First-principles data

compound	case	method	remark	equilibrium defect charge state across the full band gap of In<sub>0.5</sub>Ga<sub>0.5</sub>As [e]
interstitial hydrogen close to the interface between Al<sub>2</sub>O<sub>3</sub> and In<sub>0.5</sub>Ga<sub>0.5</sub>As(110)	0.2 Å into the amorphous Al2O3 from interface 2, the lower (110) face of In0.5Ga0.5As against Al2O3, bonded to 1 As at charge +1, bonded to 1 Al + 1 Ga at charge -1	r2SCAN	one site in one model; shallow levels aren't counted	1